We ran r2SCAN on the NiRh3Cd2(12-32) surface (R-3m, No. 166) (NSP calculation) and found that its work function is 4.50 eV.
When the (10-10) surface of V2GaN (P63/mmc) is calculated with r2SCAN, the work function is 3.93 eV.
We ran PBEsol on the Zr3P(1 3 0) surface (P4_2/n, No. 86) and found that its work function is 3.56 eV.
When the TaZn3(1 1 0) surface (Pm-3m, No. 221) is calculated with r2SCAN, the work function is 4.20 eV.